DFT results

| formula | case | functional | mean bond length from Ru to the ligand's alcohol O [Å] | mean bond length from Ru to the ligand's carboxyl O [Å] | mean bond length from Ru to oxo [Å] | mean bond length from Ru to water [Å] | number of hydrogen bonds donated to the outer waters | number of hydrogen bonds accepted from the outer waters |
|---|---|---|---|---|---|---|---|---|
| aqueous [RuO2(C4H4O6)(H2O)] | trigonal bipyramidal, triplet, ligand bound by 1 alcohol O and 1 carboxyl O, protonated at alcohol O and carboxyl O; ligand, in any protonation state: L-tartrate | B3LYP-D4/C-PCM with 12 explicit outer waters | 1.874 | 2.024 | 1.711 | 2.064 | 4 | 3 |